{"formula": "hexagonal 2H-MoSe₂ (P63/mmc) with Se sites 1.56% occupied by N (5.0×10²⁰ dopants/cm³)", "case": "bulk layered crystal, periodic array of neutral dopants, at the undoped r2SCAN+rVV10 lattice, no spin-orbit coupling", "xc": "TASK on r2SCAN+rVV10 geometries", "remark": "not checked against measurements; its carriers are neither clearly free nor bound", "energy of the conduction valley at 0.25 of the way from K to H relative to the band edge (undoped host) [eV]": 0.033, "change on doping in the energy of the conduction valley at 0.25 of the way from K to H relative to the band edge [eV]": -0.080, "depth of the valence valley at K below the valence band edge (undoped host) [eV]": 0.329}
{"formula": "α-Al₂O₃", "case": "V_O-Cl_O, charge 0, spin 1/2, about C1 symmetry, nucleus: Al with 2 O at 1.85 to 1.93 Å and 1 Cl at 2.27 Å, with the most spin", "xc": "HSE", "²⁷Al quadrupolar coupling constant [MHz]": 14.8, "EFG asymmetry parameter η": 0.41, "spin density integrated over the atom's Voronoi cell [electrons]": 0.278, "Ns↑ − Ns↓ in the atom's PAW sphere [electrons]": 0.004, "net p-electron spin within the atom's projector augmented-wave sphere [electrons]": 0.107, "integrated d spin density inside the atomic PAW sphere [electrons]": 0.028}
{"formula": "Si at the coincidence interface of Mo(110) with O-terminated α-quartz SiO2(0001)", "case": "most stable site, one solute atom per 1.19 nm², matched at 17:6 surface cells, rotated by 4.7°, SiO2 strained by -0.9% and -4.3%", "xc": "r²SCAN", "remark": "an idealized interface, with no sites tried inside the SiO2; the partner has distorted", "distance between the silicon solute and its closest oxygen neighbor [Å]": 1.72, "net Bader charge of the Si solute [e]": 0.37, "site volume of the Si solute from Voronoi tessellation [Å^3]": 13.8}
{"formula": "amorphous InGaZnO₄ quenched at 3 K/ps", "case": "O atom (bonded to 2 In and 1 Ga; 3.91 Å from the defect) at an O vacancy (charge +2; the missing O was bonded to 2 In, 1 Ga and 1 Zn; nearest metals In at 2.4 Å, In at 2.5 Å, Zn at 2.5 Å, Ga at 2.9 Å and Ga at 3.4 Å)", "xc": "r²SCAN", "remark": "such values missed their lab check; a learned potential made the glass", "C_Q (e²qQ/h) of ¹⁷O [MHz]": 5.62, "EFG asymmetry parameter η": 0.20}
{"formula": "hydrogen at the coincidence-lattice interface of molybdenum (110) with the nitrogen-terminated (111) face of TiN", "case": "one solute atom per 0.98 nm², matched at 14:13 surface cells, rotated by 0.8°, TiN strained by 0.2% and -2.7%", "xc": "RPBE", "remark": "the same calculation in r2SCAN missed its lab check; an idealized interface, with no sites tried inside the TiN; the fracture surfaces are metastable", "solute-induced change in the work of separation per solute atom in the Rice-Wang model, solute on the TiN side after fracture (negative = embrittling) [eV]": -1.27}
{"formula": "gas-phase dissociative electron attachment e⁻ + SnCl3(dmae) → SnCl3⁻ + dmae", "case": "dmae: 2-dimethylaminoethoxo", "xc": "PBE0-D3(BJ)//ωB97X-D3(BJ)", "remark": "not checked against measurements", "minimum energy thermochemically required for the reaction at 0 K [eV]": -0.56}
{"formula": "perovskite CaTiO3 with 2 La for Ca and 2 Ga for Ti in 8 formula units", "case": "one quasi-random cell, stress-free, space group Pm, pseudocubic axes a ≤ b ≤ c, single domain at 0 K and fixed strain", "xc": "GGA-PBEsol", "remark": "the same calculation in r2SCAN+rVV10 missed its lab check; the perovskite cell's tilts and polarity may come from its cation order; a very soft mode makes the permittivity uncertain along one axis; functionals disagree over twofold along one direction; the cell is polar, so this may be a frozen ferroelectric's response; r2SCAN+rVV10 overestimates undoped CaTiO3's permittivity", "smallest principal component of the static permittivity tensor": 88.0, "second-largest principal static dielectric constant": 344, "maximum principal static relative permittivity": 384}
{"formula": "anatase TiO₂ supercell of 8 formula units with 2 Ti replaced by Ga and 1 O vacancy", "case": "lowest arrangement found, stress-free, space group C2/m, the ideal anatase cell's axes a ≤ b", "xc": "r2SCAN+rVV10", "remark": "not checked against measurements; the anatase cell is probably only metastable", "unit-cell dimension a [Å]": 3.590, "unit-cell dimension b [Å]": 3.835, "c [Å]": 10.115, "Vf.u. [Å^3]": 34.65, "maximum lattice angle deviation from 90° [degrees]": 5.5}
{"formula": "vtms adsorbed on Al-terminated θ-CuAl2(001)", "case": "vtms: vinyltrimethylsilane, SiC5H12", "xc": "rev-vdW-DF2", "ΔZPVE on adsorption [eV]": -0.01, "net QTAIM charge on the adsorbate [e]": -1.40, "adsorbate-induced work function change, one adsorbate per 1.46 nm² [eV]": -0.05, "upper end of the adsorbate's harmonic vibrational spectrum [cm⁻¹]": 3014}
{"formula": "gas-phase dissociative ionization e⁻ + GeMe3(NHMe) → GeMe2(NHMe) + CH3⁺ + 2 e⁻", "xc": "ωB97M-V//ωB97X-D3(BJ)", "remark": "not checked against measurements", "minimum energy thermochemically required for the reaction at 0 K [eV]": 13.05}
{"formula": "HN(CH3)2 adsorbed on Si-terminated PtSi(011) (axes b < a < c)", "xc": "optB88-vdW//rev-vdW-DF2", "remark": "the same calculation in rev-vdW-DF2 missed its lab check on binding energies", "adsorption free energy in the harmonic approximation at 200 °C and 10 Pa [eV]": -0.35, "adsorption free energy in the harmonic approximation at 300 °C and 10 Pa [eV]": -0.10, "adsorption free energy in the harmonic approximation at 400 °C and 10 Pa [eV]": 0.16}
{"formula": "the gas-phase dissociative ionization e⁻ + Pd(OAc)2 → Pd(OAc) + OAc⁺ (rearranged) + 2 e⁻", "xc": "PBE0-D3(BJ)//ωB97X-D3(BJ)", "remark": "not checked against measurements", "minimum energy thermochemically required for the reaction at 0 K [eV]": 11.20}